Calculated properties

GeSi9 in Imm2, #44 by PET-OMAD-S (machine-learned potential) (remark: without LO-TO splitting) => highest phonon wavenumber at q = 0 (without LO–TO splitting) 500 cm-1
Pd2NI in P42 by PET-MAD-S 1.6 (machine-learned potential) => formation enthalpy 0.43 eV atom⁻¹
SnSi11 in R3, #146, biaxial ε_∥ = +4.5%, (0001) plane by HSE (remark: doubtful: the step to a band edge, which was taken from another method's bands, may not hold here) => calculated minimum direct energy gap 0.685 eV
NbWS2Te2 in P3m1, #156, +3% uniaxial strain parallel to [11-20] by r²SCAN => density of states N(E) averaged over approximately E_F ± 0.2 eV 0.608 states/eV per atom
CeYCo6B4 in P6/mmm, #191, biaxial ε_∥ = +3%, (0001) plane by r²SCAN => cell volume per atom 11.1 Å^3/atom
KSc2AgO4 in C2/m, +3% uniaxial strain along [100] by GGA-PBEsol => energy relative to the unstrained structure 0.761 meV atom⁻¹, axial stress under uniaxial loading (tensile positive) 0.840 GPa
omeiite (OsAs2) in Pnnm by WC => calculated E_gap 0.64 eV [measured: band gap = 0.9 eV (C18)]
ZrSeTe in P-6m2 by PBE+D3(BJ) => volumetric mass density 6.229 g/cc, average nearest-neighbor distance 2.800 Å, lattice parameter a 3.738 Å, lattice constant c 13.12 Å, Zr-site bond length averaged over the 6 nearest neighbours 2.800 Å